DFT results

At the r2SCAN+D3(BJ) level, a neutral In vacancy (site 7 of 7) in In₇AsSb₆ (space group R3m) (42-site supercell) shows a density of states within about 0.4 eV of the Fermi level of 0.229 states/eV per atom.
At the vdW-DF-cx level, Pb substituting for Ga (12-fold site) in La3Ga3Al8 (space group Immm) (1 in 9) shows a density of states within about 0.4 eV of the Fermi level of 0.385 states/eV per atom.